crystal & symmetry & functional & remark & result \\
\hline
GaAgClBr₃ & P1 & GGA-PBEsol & without LO-TO splitting & highest phonon wavenumber at q = 0 (without LO–TO splitting) 338 1/cm \\
Ni₂TaAl & P4/mmm & PET-OMat-S (machine-learned potential) & - & ΔE_f -0.43 eV/atom \\